DFT results

reaction MoH2Cp2* → MoH2(Cp)* + (Cp)* on Mo(110) precovered with 11.4 H per nm², 1.75 nm² of surface per periodic cell; r2SCAN+rVV10//rev-vdW-DF2 (remark: the same calculation in rev-vdW-DF2 missed its lab check on clean surfaces' barriers; the clean surface was searched harder than the layer; the clean surface's value is doubtful); difference in gas-referenced transition-state energy between the covered and clean surfaces (covered − clean): 0.98 eV
CH₃OH* → CH₃O* + H* on ethylbenzene-precovered Ru(0001) (1.3 molecules/nm²), 1.59 nm² cell, PhEt: ethylbenzene; r2SCAN+rVV10//rev-vdW-DF2 (remark: the same calculation in rev-vdW-DF2 missed its lab check on clean surfaces' barriers; the clean surface's cell may differ in width); difference in gas-referenced transition-state energy between the covered and clean surfaces (covered − clean): -0.06 eV
reaction Rh(cod)(Cp)* → Rh(cyclo[CCHCHCHCH])(cod)* + H* on Rh(111) precovered with 5.7 NH per nm², 1.57 nm² cell, cod: 1,5-cyclooctadiene; RPBE//rev-vdW-DF2 (remark: it binds differently on the clean surface); difference in gas-referenced transition-state energy between the covered and clean surfaces (covered − clean): 0.94 eV
MoO₂Cl₂(a) → MoO₂Cl(a) + Cl(a) on Si-terminated t-MoSi₂(112) predosed to a coverage of 7.3 O atoms/nm², 1.24 nm² of surface per periodic cell; optB88-vdW//rev-vdW-DF2 (remark: the same calculation in rev-vdW-DF2 missed its lab check on clean surfaces' barriers; the layer has a lower arrangement that the search missed; the surface itself rearranges; may include a further rebuilding of the surface; the clean surface's value is doubtful); difference in gas-referenced transition-state energy between the covered and clean surfaces (covered − clean): -0.53 eV
NH₃* → NH₂* + H* on Ir(111) at a MeCp precoverage of 1.9 nm⁻², 1.61 nm² of surface per periodic cell; r2SCAN+rVV10//rev-vdW-DF2 (remark: the same calculation in rev-vdW-DF2 missed its lab check on clean surfaces' barriers; the clean surface's cell may differ in width); difference in gas-referenced transition-state energy between the covered and clean surfaces (covered − clean): 0.19 eV
reaction AlH3(N(CH3)3)* → AlH3* + N(CH3)3* on Al/Ni-terminated NiAl(110) precovered with 1.2 acac per nm², 1.64 nm² cell, acac: acetylacetonate; RPBE//rev-vdW-DF2 (remark: only an estimate, as no saddle converged; the clean surface's cell may differ in width; the clean surface's value is doubtful); difference in gas-referenced transition-state energy between the covered and clean surfaces (covered − clean): 0.00 eV
the reaction Si3H8* → SiH3SiHSiH3* + H* on Si-terminated C54-TiSi2(111) precovered with 10.3 Cl per nm², 1.36 nm² cell; optB88-vdW//rev-vdW-DF2 (remark: the same calculation in rev-vdW-DF2 missed its lab check on clean surfaces' barriers; the layer has a lower arrangement that the search missed; the surface itself rearranges; counts from the reactant's rearranged layer; the top may be too high, as its layer is in a higher form than the reactant's; may include a further rebuilding of the surface; the clean surface was searched harder than the layer; it binds differently on the clean surface; the clean surface's value is doubtful); difference in gas-referenced transition-state energy between the covered and clean surfaces (covered − clean): 2.29 eV